Simulation summary

Within r²SCAN, Sc4NiC2Bi (space group P-6m2) is found to have a bare Drude plasma energy of 3.65 eV, a minimum Drude plasma frequency over polarization directions of 0.83 eV, an energy of the lowest-lying plasmon of 13.21 eV, an absorptance averaged over the solar spectrum in the opaque limit of 47 %, a luminous transmittance T_lum for a 10 nm thin film of 24 % and a spectral width of the indefinite-permittivity range of 0.44 eV.
Within r²SCAN, AuLaSi (space group Immm) is found to have a bare Drude plasma energy of 2.48 eV, a minimum Drude plasma frequency over polarization directions of 2.38 eV, an energy of the lowest-lying plasmon of 12.88 eV, an absorptance averaged over the solar spectrum in the opaque limit of 50 %, a luminous transmittance T_lum for a 10 nm thin film of 31 % and a spectral width of the indefinite-permittivity range of 0.00 eV.
Rh7Lu4Ge6 (space group Im-3m) was studied in r²SCAN, where its bare Drude plasma energy equals 2.87 eV, its energy of the lowest-lying plasmon equals 17.12 eV, its absorptance averaged over the solar spectrum in the opaque limit equals 48 %, its luminous transmittance T_lum for a 10 nm thin film equals 17 % and its absorptive part ε2 of the interband dielectric function averaged from 800 to 2500 nm equals 22.
GdRu2P2 (space group I4/mmm) was studied in r²SCAN, where its bare Drude plasma energy equals 3.59 eV, its minimum Drude plasma frequency over polarization directions equals 3.31 eV, its energy of the lowest-lying plasmon equals 18.16 eV, its absorptance averaged over the solar spectrum in the opaque limit equals 49 %, its luminous transmittance T_lum for a 10 nm thin film equals 28 % and its spectral width of the indefinite-permittivity range equals 0.00 eV.
Within r²SCAN, Ag3MgSr2As4 (space group P-4m2) is found to have a bare Drude plasma energy of 4.12 eV, a minimum Drude plasma frequency over polarization directions of 0.37 eV, an energy of the lowest-lying plasmon of 12.80 eV, an absorptance averaged over the solar spectrum in the opaque limit of 55 %, a luminous transmittance T_lum for a 10 nm thin film of 41 % and a spectral width of the indefinite-permittivity range of 1.12 eV.
MgAg2Zn (space group P4/mmm) was studied in r²SCAN, where its bare Drude plasma energy equals 8.79 eV, its minimum Drude plasma frequency over polarization directions equals 8.72 eV, its energy of the lowest-lying plasmon equals 8.37 eV, its plasmonic quality factor −ε1/ε2 at 633 nm equals 0.98, its absorptance averaged over the solar spectrum in the opaque limit equals 18 % and its luminous transmittance T_lum for a 10 nm thin film equals 26 %.
GaCr4C2As (space group P-6m2) was studied in r²SCAN, where its bare Drude plasma energy equals 2.54 eV, its minimum Drude plasma frequency over polarization directions equals 2.10 eV, its energy of the lowest-lying plasmon equals 20.87 eV, its absorptance averaged over the solar spectrum in the opaque limit equals 47 %, its luminous transmittance T_lum for a 10 nm thin film equals 22 % and its spectral width of the indefinite-permittivity range equals 0.00 eV.
Sc2Pd2In (space group Immm) was studied in r²SCAN, where its bare Drude plasma energy equals 4.04 eV, its minimum Drude plasma frequency over polarization directions equals 2.23 eV, its energy of the lowest-lying plasmon equals 11.71 eV, its plasmonic quality factor −ε1/ε2 at 633 nm equals 0.12, its absorptance averaged over the solar spectrum in the opaque limit equals 46 % and its luminous transmittance T_lum for a 10 nm thin film equals 34 %.
Within r²SCAN, Pt7Sr2 (space group R-3m) is found to have a bare Drude plasma energy of 3.57 eV, a minimum Drude plasma frequency over polarization directions of 2.85 eV, a plasmonic quality factor −ε1/ε2 at 633 nm of 0.45, an absorptance averaged over the solar spectrum in the opaque limit of 36 %, a luminous transmittance T_lum for a 10 nm thin film of 22 % and a spectral width of the indefinite-permittivity range of 0.00 eV.
Within r²SCAN, GaInPtCa (space group C2/m) is found to have a bare Drude plasma energy of 4.79 eV, a minimum Drude plasma frequency over polarization directions of 3.92 eV, an energy of the lowest-lying plasmon of 12.69 eV, a plasmonic quality factor −ε1/ε2 at 633 nm of 0.16, an absorptance averaged over the solar spectrum in the opaque limit of 40 % and a luminous transmittance T_lum for a 10 nm thin film of 29 %.
Ga4AgCu3Ca2 (space group P-4m2) was studied in r²SCAN, where its bare Drude plasma energy equals 6.45 eV, its minimum Drude plasma frequency over polarization directions equals 5.74 eV, its energy of the lowest-lying plasmon equals 12.31 eV, its plasmonic quality factor −ε1/ε2 at 633 nm equals 1.3, its absorptance averaged over the solar spectrum in the opaque limit equals 24 % and its luminous transmittance T_lum for a 10 nm thin film equals 34 %.
Within r²SCAN, PdHf4N2 (space group Cmcm) is found to have a bare Drude plasma energy of 3.37 eV, a minimum Drude plasma frequency over polarization directions of 1.99 eV, an energy of the lowest-lying plasmon of 16.20 eV, an absorptance averaged over the solar spectrum in the opaque limit of 47 %, a luminous transmittance T_lum for a 10 nm thin film of 32 % and a spectral width of the indefinite-permittivity range of 0.00 eV.
GaZn4Ba5 (space group P4/mmm) was studied in r²SCAN, where its bare Drude plasma energy equals 4.12 eV, its minimum Drude plasma frequency over polarization directions equals 3.50 eV, its energy of the lowest-lying plasmon equals 3.57 eV, its extent of the optically clear region above the plasmon energy equals 0.00 eV, its plasmonic quality factor −ε1/ε2 at 633 nm equals 0.39 and its absorptance averaged over the solar spectrum in the opaque limit equals 35 %.
Pt2PdY2 (space group P4/mbm) was studied in r²SCAN, where its bare Drude plasma energy equals 4.11 eV, its energy of the lowest-lying plasmon equals 10.49 eV, its absorptance averaged over the solar spectrum in the opaque limit equals 43 %, its luminous transmittance T_lum for a 10 nm thin film equals 27 %, its spectral width of the indefinite-permittivity range equals 0.00 eV and its absorptive part ε2 of the interband dielectric function averaged from 800 to 2500 nm equals 32.
Within r²SCAN, NbVAl2 (space group P4/mmm) is found to have a bare Drude plasma energy of 3.98 eV, a minimum Drude plasma frequency over polarization directions of 2.81 eV, an energy of the lowest-lying plasmon of 16.75 eV, a plasmonic quality factor −ε1/ε2 at 633 nm of 0.27, an absorptance averaged over the solar spectrum in the opaque limit of 38 % and a luminous transmittance T_lum for a 10 nm thin film of 25 %.
Within r²SCAN, In4Ag4Ca (space group I4/m) is found to have a bare Drude plasma energy of 5.21 eV, a minimum Drude plasma frequency over polarization directions of 4.58 eV, an energy of the lowest-lying plasmon of 10.53 eV, a plasmonic quality factor −ε1/ε2 at 633 nm of 0.53, an absorptance averaged over the solar spectrum in the opaque limit of 27 % and a luminous transmittance T_lum for a 10 nm thin film of 15 %.